First-principles data

CuFeZr6 [I4/mmm] by r²SCAN -> per-atom electron population of the occupied Zr(4d) states 3.2, barycentre of the filled part of the Zr 4d band referenced to the Fermi energy -1.53 eV, per-atom electron population of the occupied Fe(3d) states 6.9, barycentre of the filled part of the Fe 3d band referenced to the Fermi energy -1.64 eV, per-atom electron population of the occupied Cu(3d) states 9.6, barycentre of the filled part of the Cu 3d band referenced to the Fermi energy -3.53 eV
CeMgI6 [P-31m] by r²SCAN+rVV10 -> per-atom electron population of the occupied Ce(5d) states 2.2, per-atom electron population of the occupied Ce(4f) states 1.1, DOS-weighted average of E − E_VBM over occupied Ce 4f states -0.86 eV, per-atom electron population of the occupied I(5p) states 5.3, DOS-weighted average of E − E_VBM over occupied I 5p states -1.53 eV
In2Pt2Sr [I4/mmm] by r²SCAN -> per-atom electron population of the occupied Pt(5d) states 9.2, barycentre of the filled part of the Pt 5d band referenced to the Fermi energy -3.20 eV, per-atom electron population of the occupied In(5s) states 1.2, barycentre of the filled part of the In 5s band referenced to the Fermi energy -5.91 eV, per-atom electron population of the occupied In(5p) states 2.1, barycentre of the filled part of the In 5p band referenced to the Fermi energy -3.52 eV
InAuMgSc [F-43m] by r²SCAN -> per-atom electron population of the occupied Sc(3d) states 2.0, barycentre of the filled part of the Sc 3d band referenced to the Fermi energy -2.15 eV, per-atom electron population of the occupied Au(5d) states 9.7, barycentre of the filled part of the Au 5d band referenced to the Fermi energy -5.08 eV, per-atom electron population of the occupied In(5s) states 1.4, barycentre of the filled part of the In 5s band referenced to the Fermi energy -6.18 eV
C6H10N20O6 [P-1] by r²SCAN+rVV10 -> per-atom electron population of the occupied N(2p) states 3.2, DOS-weighted average of E − E_VBM over occupied N 2p states -5.56 eV
InScMnS3 [Pnma] by r²SCAN -> per-atom electron population of the occupied S(3p) states 4.8, DOS-weighted average of E − E_VBM over occupied S 3p states -3.31 eV
CsLiBaBr4 [P21/m] by r²SCAN+rVV10 -> per-atom electron population of the occupied Cs(5p) states 6.0, DOS-weighted average of E − E_VBM over occupied Cs 5p states -6.63 eV, per-atom electron population of the occupied Ba(5p) states 6.0, DOS-weighted average of E − E_VBM over occupied Ba 5p states -11.33 eV, per-atom electron population of the occupied Br(4p) states 5.8, DOS-weighted average of E − E_VBM over occupied Br 4p states -1.14 eV
KPbCr2F9 [Pnma] by r²SCAN+U -> per-atom electron population of the occupied K(3p) states 6.0, DOS-weighted average of E − E_VBM over occupied K 3p states -11.03 eV, per-atom electron population of the occupied Pb(6s) states 1.9, DOS-weighted average of E − E_VBM over occupied Pb 6s states -5.01 eV, per-atom electron population of the occupied Pb(6p) states 0.6, DOS-weighted average of E − E_VBM over occupied Pb 6p states -4.04 eV